Within PW91, Ta in Fm3̄m (remark: doubtful: it includes the strain energy of another functional's geometry) is found to have an energy relative to bcc of 244.7 meV atom⁻¹. K in R3̄m was studied in SevenNet-l3i5 (machine-learned potential), where its energy relative to bcc equals -4.73 meV atom⁻¹. fcc In was studied in PW91 (remark: doubtful: it includes the strain energy of another functional's geometry), where its energy relative to bcc equals -7.28 meV atom⁻¹. Within PET-MAD-S 1.6 (machine-learned potential), Mo in P63/mmc is found to have an energy relative to bcc of 502.6 meV atom⁻¹. Within GFN1-xTB (tight binding), hexagonal close-packed Ti is found to have an energy relative to bcc of -135.5 meV atom⁻¹. hcp Cu in P63/mmc was studied in LDA (remark: doubtful), where its energy relative to bcc equals -35.40 meV atom⁻¹.